DFT results

We ran vdW-DF on Cd$_2$Hg$_2$Zn$_4$SeS$_7$ (No. 6) (remark: doubtful: it includes the strain energy of another functional's geometry) and found that its alloy formation enthalpy from the R3m parent compounds CdHgZn$_2$S$_4$ and CdHgZn$_2$Se$_4$ is 0.153 meV atom⁻¹.